r2SCAN gives ScCuGe (10-10) (space group P-62m) (slab thickness = 16.7 Å) a density of states within about 0.2 eV of the Fermi energy of 0.237 states/eV per atom.

PET-MAD-S 1.6 (machine-learned potential) predicts that wurtsalt ZnZrN2 (11-20) (space group P3m1) (slab thickness = 9.8 Å) has a γ_surf of 1.60 J/m².

r2SCAN gives a thin (001)-oriented layer of CrIr2 (film thickness ca. 8 Å, {0001} surface in the underlying hexagonal setting, Pd substitution at the outermost Ir positions) (remark: doubtful) a calculated band gap of 0.00 eV.

r2SCAN predicts that neutral C in an interstitial position (C_i) in MnPdNi2 (space group P4/mmm) (32 atoms per supercell, pure elements as reference) has a formation energy of 0.50 eV.